Computed values

scandium nickel aluminum silicide (Sc₂NiAl₄Si₂), thin (001)-oriented layer, ≈9-Å-thick layer with the outermost Sc substituted by Hf, indices in the ordered crystal's lattice basis by optB88-vdW -> E_vac − EF 3.89 eV
rubidium lithium vanadium bromide (Rb₂LiVBr₆) (space group P3̄m1, #164), neutral vacant bromine site (Va_Br), 30-atom supercell by r2SCAN (remark: doubtful: the cells may be in different spin or electronic states, so their differences needn't come from the stated change) -> density of states within about 0.4 eV of the Fermi energy 0.181 states/eV per atom
palladium indium antimonide (Pd₃In₂Sb), thin (110)-oriented layer, ≈12-Å-thick layer with the outermost In substituted by Cd, indices in the ordered crystal's lattice basis by HSE06 -> computed VBM–CBM gap 0.00 eV
barium hafnium tungsten nitride (BaHfWN₄) (space group P2₁/m, #11) by PBEsol -> electron effective mass m* 0.92 m0
Ti-Al compound TiAl₂ (space group Pmmn, #59), (010) facet, 5.6 Å thick film by r2SCAN -> average nearest-neighbor distance ⟨dNN⟩ 2.747 Å, height difference between the highest and lowest nuclei in the film 3.849 Å, minimum interatomic distance 2.740 Å
tantalum tungsten rhenium sulfide (TaWReS₆) (space group Cm, #8), atomically thin sheet, 3-layer-thick film by vdW-DF2 (remark: doubtful) -> CBM depth below vacuum 5.09 eV
nickel copper telluride (NiCuTe) (space group F4̄3m, #216), (110) facet, 4.1 Å thick film by LDA (remark: doubtful: it includes the strain energy of another functional's geometry) -> E_surf 1.00 J m-2
W2Pt4Ni3, (100) film, about 8 Å thick (on the ordered crystal's own axes) by r2SCAN -> density of states within about 0.2 eV of the Fermi energy 0.773 states/eV per atom
indium gallium aluminum phosphide (InGaAl₃P₅) (space group Cm, #8) by evGW0@r2SCAN -> computed widest DOS gap near the Fermi level EF 1.763 eV, computed energy gap between occupied and unoccupied states 1.763 eV
BaMgLaRuO6 (space group I-4), Sr substituting for Ba, 1 in 4 by PBEsol+DMFT (remark: not the ground state) -> maximum dynamically screened moment of a d shell in the paramagnetic state 2.328 μB, largest instantaneous d-shell magnetic moment 2.647 μB
SrAgCrTe3 (space group P21/m) by optB88-vdW (remark: doubtful: it includes the strain energy of another functional's geometry) -> ΔHf -0.67 eV per atom
barium scandium bismuth oxide (Ba₃Sc₂BiO₉) (space group P3̄m1, #164), substitutional strontium on the barium site (Sr_Ba) (site 2 of 2), site fraction 1/6 by HSE06 (remark: doubtful) -> energy of substitution 0.18 eV
AgH₃NBr (space group P2₁/m, #11), substitutional mercury on the silver site (Hg_Ag), site fraction 1/8 by r2SCAN -> total spin magnetic moment of the cell 1 μB, highest spin magnetic moment among all atomic sites 0.232 μB
Au-Al compound Au₂Al (space group Fm3̄m, #225), (110) facet, 12.7 Å thick film by HSE06 -> computed VBM–CBM gap 0.00 eV; vs lab value: bulk Au2Al (phase not stated): band gap 0 eV (metallic, no gap)
yttrium silver selenide (Y₂AgSe) (space group Cmcm, #63), (110) facet, 11.7 Å thick film by optPBE-vdW -> E_vac − EF 3.14 eV
CaC₂N₂S₂ (space group C2/c, #15), substitutional yttrium on the calcium site (Y_Ca), 12.5% Y substitution by HSE06 (remark: doubtful: the cell isn't fully relaxed) -> computed widest DOS gap near the Fermi level EF 3.716 eV, computed energy gap between occupied and unoccupied states 0.641 eV, total spin magnetic moment of the cell 1 μB, highest spin magnetic moment among all atomic sites 0.219 μB
Ca4Pt3 (space group R-3m), (0001) surface, 7.9 Å film by r2SCAN+SOC -> density of states within about 0.2 eV of the Fermi energy 0.228 states/eV per atom
Mo₂SeTe₃ (space group Pm, #6), atomically thin sheet, 3-layer-thick film by HSE06+D3(BJ) -> density of states within about 0.2 eV of the Fermi energy 0.137 states/eV per atom
Na6TeSeH2 (space group Fm-3m) by PBEsol -> bulk modulus K 27 GPa
Ti-Nb compound TiNb₃ (space group Fm3̄m, #225) by MACE-MPA-0 (machine-learned potential) -> ΔHf 0.02 eV per atom
Ir8Rh (space group I4/mmm), (100) surface, 16.2 Å film by HISS -> computed VBM–CBM gap 0.00 eV
rock salt scandium(III) nitride (space group Fm3̄m, #225), neutral vacant nitrogen site (Va_N), 32-site supercell, μ_Sc at the Sc-rich limit by LDA (remark: doubtful: it includes the strain energy of another functional's geometry) -> formation enthalpy -0.70 eV
barium lanthanum hafnium oxide (Ba₂LaHfO₆) (space group C2/m, #12), substitutional zirconium on the hafnium site (Zr_Hf), site fraction 1/4 by PBEsol -> energy of substitution 0.23 eV
Ag-Cu compound Ag₇Cu₃ (space group P4/mmm, #123), (101) facet, 8.4 Å thick film by PET-MAD-S 1.6 (machine-learned potential) -> E_surf 1.24 J m-2
rubidium nickel antimonide (Rb₂NiSb₂), thin (100)-oriented layer, ≈7-Å-thick layer with the outermost Sb substituted by As, indices in the ordered crystal's lattice basis by HLE16 -> CBM depth below vacuum 1.37 eV
Ga₄Al₃AsSb₆ (space group Cm, #8), substitutional indium on the gallium site (In_Ga) (site 3 of 4), site fraction 1/12 by r2SCAN -> energy of substitution 0.11 eV
2H-CuAlO2 (space group P63/mmc), (10-10) surface, 12.3 Å film by BEEF-vdW -> valence band maximum below the vacuum level 5.09 eV
strontium magnesium zinc fluoride (SrMgZn₂F₈) (space group Cmmm, #65), (100) facet, 10.1 Å thick film by rVV10 -> computed VBM–CBM gap 3.46 eV
Ba₂MgSeO₆ (space group Fm3̄m, #225), neutral hydrogen in an interstitial position (Hᵢ), 40 atoms per supercell, pure elements as reference by r2SCAN+D3(BJ) -> formation enthalpy 0.43 eV
Ga₂GeSe (space group I4̄2d, #122) by MACE-MPA-0 (machine-learned potential) -> mean atomic volume 24.7 A^3/atom
magnesium cadmium sulfide (MgCd₂S₃) (space group P3̄m1, #164), (101̄0) facet, 6.5 Å thick film by r2SCAN -> computed VBM–CBM gap 1.10 eV
barium mercury phosphide (Ba₃Hg₂P₄) (space group C2/m, #12) by PET-OMAD-S (machine-learned potential) -> bulk modulus K 46 GPa